Simulation summary

DFT-r2SCAN run on rhombohedral InGaAl2N4 (R-3m), -3% strain applied along the [0001] axis finished: frequency of the lowest Γ-point optical mode (negative values denote imaginary frequencies) = 124.4 cm-1, Tr(κ_L)/3 at 300 K = 13.27 W m⁻¹ K⁻¹, κ_ph(300 K) perpendicular to the c axis = 14.12 W m⁻¹ K⁻¹, κ_L along the c axis at 300 K = 11.58 W m⁻¹ K⁻¹, orientation-averaged phonon thermal conductivity at 300 K for isotopically pure material = 13.32 W m⁻¹ K⁻¹
DFT-HSE06 run on orthorhombic TiTaRuAl3 (Amm2) finished: frequency of the lowest Γ-point optical mode (negative values denote imaginary frequencies) = 96.82 cm-1
DFT-PBEsol run on trigonal AuPbBi (P3m1), cell parameters taken from AuSnBi finished: frequency of the lowest Γ-point optical mode (negative values denote imaginary frequencies) = 80.59 cm-1
SOGGA run on Cu3BiS4 (P-43m) finished: frequency of the lowest Γ-point optical mode (negative values denote imaginary frequencies) = 46.93 cm-1